First-principles data

At the HSE06 level, a ScRh4Ga3(10-10) slab (space group R-3m, rhombohedral) (3.7 Å film) (remark: doubtful: it includes the strain energy of another functional's geometry) shows a surface energy of 2.0 J/m2.

According to r2SCAN, the (010) surface of La3Pt2Ge4 (space group C2/m) (6.5 Å film) has a mean distance to the nearest neighbour of 2.654 Å, a distance between the film's outermost nuclei of 4.637 Å and a shortest distance between two atoms of 2.391 Å.

According to PBEsol, the (10-10) surface of Mg3RhCu2In3 (space group P-62m) (13.1 Å film) has a work function of 4.1 eV.

According to r2SCAN, SrPdAgGe2 (space group I-4m2, tetragonal) has a density of states within about 0.4 eV of the Fermi level of 0.423 states/eV per atom.